Simulation summary

Co2NiCu (space group Cm) by MACE-MPA-0 (machine-learned potential) → formation energy 0.08 eV per atom
K5AgSe3 (space group P-62m) by LDA (remark: doubtful: it includes the strain energy of another functional's geometry) → formation energy -0.92 eV per atom
Ba2ZrTiO6 (space group #38) by GGA-PBEsol → formation energy -3.30 eV per atom
PbSnSe2 (space group #166) by GGA-PBE → formation energy -0.50 eV per atom
TiNbO4 (space group #4) by GGA-PBE → formation energy -2.78 eV per atom
NbTiMo2Si8 (space group #6) by PET-OMAD-S (machine-learned potential) → formation energy -0.45 eV per atom
Ta2CO (space group #187) by GGA-PBE → formation energy -1.12 eV per atom
In3AsSb2 (space group I-4m2) by rSCAN → formation energy -0.27 eV per atom
La2YLuO6 (space group #156) by SevenNet-l3i5 (machine-learned potential) → formation energy -3.44 eV per atom
In2Al2N3Sb (space group #156) by r2SCAN+D4 (remark: doubtful: it includes the strain energy of another functional's geometry) → formation energy -0.65 eV per atom
Ta2NbN3 (space group Ima2) by r2SCAN+rVV10 (remark: doubtful: it includes the strain energy of another functional's geometry) → formation energy -1.44 eV per atom
SnBiSbSe4 (space group #160) by r2SCAN+rVV10 → formation energy -0.13 eV per atom
CaZn2PAs (space group P2/m) by PET-MAD-S 1.6 (machine-learned potential) → formation energy -0.50 eV per atom
Hf2Se3Te (space group #11) by PBE+D3(BJ) → formation energy -1.20 eV per atom
In2PCl (space group #166) by GGA-PBE → formation energy -0.32 eV per atom
spinel Y2CdS4 (space group #227) by GGA-PBE → formation energy -1.69 eV per atom